{"compound": "tetragonal KCdPO4", "space_group": "I-4", "method": "WC", "ΔEf [eV per atom]": -1.99}
{"compound": "trigonal TlCdInI6", "space_group": "P312", "method": "DFT (LDA)", "remark": "doubtful: it relaxed to a cell whose proportions differ from the given one's by over 8%", "ΔEf [eV per atom]": -1.04}
{"compound": "tetragonal InGaAl2Sb4", "space_group": "I-4", "method": "DFT (r2SCAN)", "ΔEf [eV per atom]": -0.25}
{"compound": "monoclinic MoSn2Se6", "space_group": "C2/m", "method": "DFT (LDA)", "ΔEf [eV per atom]": -0.32}
{"compound": "tetragonal NbCu", "space_group": "P4/mmm", "method": "RPA@r2SCAN", "ΔEf [eV per atom]": 0.11}
{"compound": "tetragonal Mg2ScPd3", "space_group": "P4/mmm", "method": "MACE-MPA-0 (machine-learned potential)", "ΔEf [eV per atom]": -0.80}
{"compound": "triclinic SrAs2Se4", "space_group": "P1", "method": "DFT (r2SCAN)", "ΔEf [eV per atom]": -0.72}
{"compound": "half-Heusler HfRhBi", "method": "SevenNet-l3i5+D3(BJ) (machine-learned potential)", "ΔEf [eV per atom]": -0.63}
{"compound": "VAg3Au", "space_group": "Cmcm", "method": "SevenNet-0 (machine-learned potential)", "remark": "not the ground state", "ΔEf [eV per atom]": 0.17}
{"compound": "Mg2Zn3S3Se2", "space_group": "R3m", "method": "DFT-PBEsol", "ΔEf [eV per atom]": -0.94}
{"compound": "Hf2Nb2CN2", "space_group": "Imm2", "method": "PET-OMat-S (machine-learned potential)", "ΔEf [eV per atom]": -1.12}
{"compound": "tetragonal Cd3Zn2Sn", "space_group": "P4/mmm", "method": "SOGGA", "ΔEf [eV per atom]": 0.08}
{"compound": "rhombohedral CaSb2ZrO6", "space_group": "R3", "method": "MACE-MPA-0 (machine-learned potential)", "ΔEf [eV per atom]": -2.40}
{"compound": "orthorhombic HfTaV2C4", "space_group": "Cmmm", "method": "DFT (r2SCAN)", "ΔEf [eV per atom]": -0.66}
{"compound": "NaTl3Br4", "space_group": "Cmmm", "method": "DFT (LDA)", "ΔEf [eV per atom]": -1.22}
{"compound": "MgPtCuPb", "space_group": "F-43m", "method": "DFT (r2SCAN)", "ΔEf [eV per atom]": -0.19}